{"formula": "single H2S molecule on suspended graphene with a one-ring hexavacancy whose 6 edge carbons are substituted by nitrogen", "case": "translocation transition state", "xc": "r2SCAN+rVV10", "remark": "the molecule can also react with the sheet", "longest S-H bond length in the molecule [Å]": 1.357, "pore expansion (mean in-plane displacement of the nearest atoms away from the guest) [Å]": 0.01, "greatest distance by which a membrane atom is displaced [Å]": 0.03, "sheet deformation energy [eV]": 0.04, "net spin magnetic moment μs [μB]": 0.93}